First-principles data

Calculations on the reaction AlCl3(THF)* + THF(g) → AlCl3(THF)2* at a top Al atom (originally bonded to 3 O) on adsorbate-free α-Al2O3(0001) (A = 1.37 nm² per surface cell) with HSE06-D3(BJ)//r²SCAN+rVV10 (remark: not checked against measurements; a state may be metastable; crowded by its periodic images) yield a reaction energy of ligand uptake of -0.89 eV.